formula, system, functional, shortest adsorbate–surface Si–Y distance [angstrom], shortest adsorbate–surface H–Y distance [angstrom], shortest adsorbate–surface Si–O distance [angstrom], largest Δd(Si-H) on adsorption [angstrom], largest adsorption-induced change in Si-Si bond length [angstrom]
"Si2H6/hydroxylated bixbyite Y2O3(111), bridging OH density 3.1 nm⁻²", molecularly adsorbed at 0.52 per nm², r2SCAN+rVV10, 3.38, 2.35, 1.69, 0.151, 0.062